Crystal, Case, Method, Remark, Isotropic ²⁹Si hyperfine coupling a [MHz], Axial ²⁹Si hyperfine coupling b (A∥ = a + 2b) [MHz]
diamond cubic silicon, "Ti interstitial, charge +1, spin 3/2, about Td symmetry, nucleus: Si with 4 Si at 2.33 to 2.36 Å, 4.8 Å from the atom with the most spin, mean of 4 alike", PBEsol on HSE06 geometries, the isotropic part lacks core polarization, -7.69, -0.40